1. NbMn2 (space group P6_3/mmc), double counting: fixed, kelvin: 300: r2SCAN+DMFT at 300 K with a fixed double counting, paramagnetic paramagnet's gap by DMFT 0.0 eV, paramagnet's largest lasting local moment along one axis by DMFT 0.72 μB, largest instantaneous local moment along one axis by DMFT 2.25 μB
2. YCo3B2 (space group P6/mmm), double counting: fixed, kelvin: 600: r2SCAN+DMFT at 600 K with a fixed double counting, paramagnetic paramagnet's gap by DMFT 0.0 eV [expt.: YCo3B2 (P6/mmm): band gap 0 eV (a metal, no gap)]
3. Heusler Co2FeSi, double counting: fixed, kelvin: 600: r2SCAN+DMFT at 600 K with a fixed double counting, paramagnetic paramagnet's gap by DMFT 0.0 eV, paramagnet's largest lasting local moment along one axis by DMFT 2.46 μB, largest instantaneous local moment along one axis by DMFT 2.69 μB
4. D019 Co3Pt (space group P63/mmc), double counting: fixed, kelvin: 600: r2SCAN+DMFT at 600 K with a fixed double counting, paramagnetic paramagnet's gap by DMFT 0.0 eV
5. MnCo3B4 (space group Pm), double counting: fixed, kelvin: 600: r2SCAN+DMFT at 600 K with a fixed double counting, paramagnetic paramagnet's gap by DMFT 0.0 eV